DFT results

m-Hf0.5Zr0.5O2 (-111) slab in vacuum (P21/c, 6 cation layers), Hf and Zr in alternate planes, bare, doped with 1 N for O and 1 F for O per 44 Å² cell, dopants in the middle layers; r²SCAN+rVV10 (remark: not checked against measurements; the k-mesh can miss a band edge); ionization potential (IP) at the face with the higher vacuum level: 6.88 eV; ionization energy (IE) on the side with the lower vacuum energy: 6.75 eV; EA (higher-vacuum-level surface): 2.96 eV; EA (lower-vacuum-level face): 2.83 eV; calculated E_gap (counting any surface states): 3.92 eV
a free-standing (010) film of 2 cation layers cut from polar orthorhombic (Pca21) ZrO2, polar axis c, with 2 × (O replaced by 2 F) on each face per 27 Å² cell; r²SCAN+rVV10 (remark: the same calculation in HSE06 missed its lab check; it may have no barrier to the lower form; only metastable; the k-mesh can miss a band edge); ionization energy from the bulk VBM averaged over both surfaces: 9.89 eV
a free-standing (210) film of 4 cation layers cut from brookite (Pbca) TiO2, indexed on a 9.2 × 5.4 × 5.1 Å cell, with 4 HF taken up on each face per 73 Å² cell; one-shot HSE06 on r²SCAN+rVV10 orbitals and geometries (remark: this method missed its lab check; sensitive to the arrangement of H; the k-mesh can miss a band edge); ionization energy from the bulk VBM averaged over both surfaces: 8.44 eV
free-standing 9-cation-layer film of hexagonal P-3m1 La2O3 with (11-20) faces, bare slab, Miller indices for a 3.9 × 3.9 × 6.1 Å cell; r²SCAN+rVV10 (remark: not checked against measurements; the k-mesh can miss a band edge); ionization energy averaged over both surfaces: 4.08 eV; electron affinity E_vac − EC (avg. of both sides): 0.91 eV; calculated E_gap (counting any surface states): 3.17 eV